DFT results

CsKIn2O2 (Cm)
functional: optB88-vdW
atomic volume: 26.2 Å³ per atom

Pb2ScTaO6 (P4/mmm)
functional: MACE-MPA-0 (machine-learned potential)
atomic volume: 13.8 Å³ per atom